Simulation summary

HSE06 on r²SCAN geometries run on amorphous InGaZnO4 of low density (4.75 g/cm³), O atom (bonded to 2 In and 2 Zn; to 1 In and 2 Zn without the defect; 3.63 Å from the defect) at an O vacancy (charge 0; the missing O was bonded to 3 In; nearest metals In at 1.9 Å, In at 2.1 Å, In at 2.4 Å, Ga at 3.3 Å and Ga at 3.6 Å) (remark: such values missed their lab check; a learned potential made the glass) finished: NQCC C_Q for ¹⁷O = -2.41 MHz